Sr2HfAlO6 (#225) was studied in LDA, where its volume equals 11.9 Å³/atom.
Within PET-OMAD-S (machine-learned potential), K2ZnCdSTe2 (#8) is found to have a formation energy of -0.78 eV/atom.
Within HISS, Sr2BaAl (#99) is found to have a lowest optical phonon at the zone centre (negative if imaginary) of 51.31 cm⁻¹.
Mg6NbV2Pb3 (#12) was studied in r2SCAN+rVV10, where its volume equals 20.4 Å³/atom.
Within HSE06, CoNiZn2 (#123) is found to have a formation energy of 0.05 eV/atom.
Within TM, YAgPb2S4 (#10) (remark: doubtful) is found to have an electron effective mass of 0.38 m_e.
GaAlN2 (P4/mmm) (+2% biaxial strain in the (100) plane, other dimensions held) was studied in PBEsol, where its energy relative to the unstrained cell equals 12.86 meV/atom and its mean in-plane stress, positive in tension equals 11.75 GPa.
Within HSE06, ZrNbIn (#107) (remark: without LO-TO splitting) is found to have a highest zone-center phonon of 190 cm-1.